compound, symmetry, system, functional, remark, result
monoclinic potassium yttrium bismuth sulfide (K2YBiS4), P2/m, uniaxial strain ε = +1.5% along [100], r2SCAN, -, calculated energy band gap 2.5 eV
D03 YMg3, Fm-3m, -, HSEsol, -, calculated energy band gap 0.0 eV
BaCdOPo, P63mc, "+2.25% biaxial strain in the (10-10) plane, other dimensions held", HSE06, -, calculated energy band gap 1.3 eV
hexagonal intermetallic NiSn, P6_3/mmc, fixed IrSn cell, BEEF-vdW, -, magnetization M 0.0 Bohr magnetons per atom
orthorhombic In4Ga2N3As3, Pmm2, -, PBEsol, -, "shear modulus (VRH average) 35.40 GPa; E_VRH 93.92 GPa; VRH Poisson's ratio 0.327; theoretical Vickers hardness (H_v, empirical model) 5.346 GPa; polycrystalline P-wave velocity 4.725 km s⁻¹; isotropic aggregate V_S 2.399 km s⁻¹"
orthorhombic phosphorus pentaselenide, Fdd2, -, PBEsol, -, average high-frequency dielectric constant 5.462; direction-averaged n(0) 2.337
tetragonal Li2ClI, I-42d, +3% (001) biaxial strain, r2SCAN, -, perpendicular strain ε_⊥ along the (001) normal -4.175 %
monoclinic strontium zirconium titanium oxide (Sr2ZrTiO6), Pm, -, HSE06, -, calculated energy band gap 5.4 eV
TiZrSnSe6, R3, -, rVV10, -, average volume per atom 25 A^3/atom
monoclinic intermetallic Ta5Cu, C2/m, -, PBEsol, -, Debye characteristic temperature from elastic data 263.0 K
zinc-blende CdS, F-43m, +0.5% biaxial strain in the (110) plane, Stillinger-Weber (force field), -, E_strain 0.519 meV per atom; mean in-plane normal stress in the tension-positive convention 0.664 GPa
monoclinic B2ClBr5, Pm, -, HSE06+D3, -, frequency of the lowest Γ-point optical mode (negative values denote imaginary frequencies) 20.87 1/cm
monoclinic Ir2SOCl2, Pm, -, DD-PBE0, -, calculated energy band gap 2.1 eV
WZnAl2, I-4m2, -1% biaxial strain in the (001) plane, SOGGA, -, frequency of the lowest Γ-point optical mode (negative values denote imaginary frequencies) 140.4 1/cm
tetragonal Na4K4SOSe2, I4mm, -, PBEsol, doubtful, m_h* (harmonic average over directions) 1.687 mₑ
tetragonal intermetallic Pd2Au2Sn, I4/mmm, fixed Pd2Au2Al cell, PBEsol, -, DOS within ~0.2 eV of E_F 0.358 states/eV per atom; direction-averaged ω_p 6.746 eV; Drude plasma frequency for light polarized in the basal plane 6.762 eV; c-axis Drude plasma frequency 6.714 eV; orientation-averaged ρλ product 9.789 10⁻¹⁶ Ω m²; basal-plane ρλ 9.066 10⁻¹⁶ Ω m²
trigonal Mo2STe3, P-3m1, -1% (0001) biaxial strain, LDA (VWN), -, calculated energy band gap 0.0 eV
WPt2Cu, P4/mmm, -, r2SCAN, -, bulk resistivity at room temperature 11 μΩ cm
tetragonal intermetallic Rh4NiPtAl6, I4/mmm, -, PBEsol, -, average volume per atom 13 A^3/atom
rhombohedral intermetallic BaRhAg2, R3m, -, PET-MAD-S 1.6 (machine-learned potential), -, single-crystal elastic constant C44 6.69 GPa; VRH Poisson's ratio 0.314
trigonal AlPSiS, P3m1, -, PBEsol+D3, -, electron effective mass 0.51 mₑ
cubic niobium telluride (Nb3Te), Pm-3n, -, HSEsol, -, DOS within ~0.2 eV of E_F 0.440 states/eV per atom
α-cristobalite germanium dioxide, P4_12_12, +2% (110) biaxial strain, BLYP, -, E_strain 1.261 meV per atom; mean in-plane normal stress in the tension-positive convention 0.825 GPa
tetragonal diplatinum silicide, -, sheared by +3.6% between the [110] and [001] axes, r2SCAN, -, frequency of the lowest Γ-point optical mode (negative values denote imaginary frequencies) 136.1 1/cm